DFT results

We ran HSE06 hybrid DFT on N_O near the a-SiO2/a-InGaZnO4 interface (interface 1, depth 2.5 Å into a-InGaZnO4, CN(Ga) = 1, CN(In) = 1, CN(Zn) = 1) (remark: one site in one model; a metastable level; a nearby site is lower; a lower state of another sort isn't counted; includes a wider rearrangement of the stack; not converged with the cell's size; this method missed its lab check) and found that its Et − Ev (+3/+2), a-InGaZnO4 is 1.31 eV, its trap level (+3/+2) below EC of a-InGaZnO4 is 1.31 eV, its Et − Ev (+3/+2), a-SiO2 is 1.68 eV and its trap level (+3/+2) below EC of a-SiO2 is 5.79 eV.
When interstitial oxygen near the interface between amorphous Al2O3 and the underlying amorphous InGaZnO4 (6.0 Å from interface 2 on the amorphous InGaZnO4 side, 2 O neighbours at q = +2, 1 Ga, 3 In and 1 Zn neighbours at q = -2) is calculated with HISS (remark: one site in one model; includes a wider rearrangement of the stack; the defect moves or rebonds away from this site; not converged with the cell's size; the same calculation in HSE06 missed its lab check), the Et − Ev (+2/0), a-InGaZnO4 is 1.69 eV and the Et − Ev (0/-2), a-InGaZnO4 is 2.26 eV.